Q: What does a mean-field microkinetic model on rev-vdW-DF2 (worse than guessing on published processes) give for AB-type thermal ALD of Pt on the Pt(111) surface (A = Pt(CH₃)₂(cod), B = O₂) (doses: 10 Pa for 2 s then 100 Pa for 10 s, with 5 s purges, cod: 1,5-cyclooctadiene) (remark: this model missed its lab check; the precursor already loosens a ligand as it lands; the model has no sink for the precursor's carbon, so any that stays limits growth; no growth of Pt, with solid C favoured; that may be false, as this functional puts deposition too far uphill)?
A: The net Pt deposition per ALD cycle at 100 °C is 0.00 atoms/nm².